Simulation summary

When SrInAs (No. 62) is calculated with r2SCAN+rVV10, the compression modulus is 43 GPa.
When WZnAl2 (I4/mmm) is calculated with DFT (r2SCAN), the compression modulus is 165 GPa.
When chalcopyrite CdSiAs2 is calculated with r2SCAN+rVV10, the compression modulus is 71 GPa.
When TaMn2B4 (No. 71) is calculated with DFT (r2SCAN), the compression modulus is 263 GPa.
We ran r2SCAN+rVV10 on MgAl2GeN4 (No. 121) and found that its compression modulus is 191 GPa.
When Nb2SnB (No. 194) is calculated with r2SCAN+rVV10, the compression modulus is 165 GPa.
We ran DFT (r2SCAN) on LaCoAl4 (Pmma) and found that its compression modulus is 90 GPa.
When Y2Ir2Zn (No. 71) is calculated with DFT (r2SCAN), the compression modulus is 129 GPa.
When BaSr2AlO4F (No. 140) is calculated with DFT (r2SCAN), the compression modulus is 100 GPa.
When Sr4GaSi3 (No. 25) is calculated with DFT (PBEsol), the compression modulus is 43 GPa.
We ran DFT (r2SCAN) on Y3Se4 (No. 65) and found that its compression modulus is 58 GPa.
When Sr3Ni2O6 (No. 139) is calculated with DFT (r2SCAN), the compression modulus is 124 GPa.